Computed values

compound & space group & case & functional & remark & Q$_{eff}$ (300 °C, Si interstitial, formation + migration) [eV] \\
\hline
Mo$_3$Si & #223 & Mo-rich by 0.2 at.% & r2SCAN + dilute-defect thermodynamics & this method missed its lab check on diffusion in compounds; a lower path may exist; the path's top is no true saddle, so the barrier is a little low & 8.45 \\